Compound	Space group	Theory	Result
Ca2ZrTiO6	P21/c	DFT-r2SCAN	∂E<sub>g</sub>/∂p 13.3 meV/GPa; calculated dE_g/d ln V -2.34 eV; calculated hydrostatic deformation potential of the lowest direct gap (dE/d ln V) -2.34 eV; bulk modulus 176 GPa
CaSnVF<sub>6</sub>	P-31c	r²SCAN+U	ΔE to next VB (same spin) 0.00 eV; separation of the valence-band edges of the two spin channels 2.38 eV